Computed values

1. LaPtAs [No. 187], (11-20)-oriented surface, 8.7-Å-thick slab: DFT-r2SCAN specific surface energy 1.22 J/m²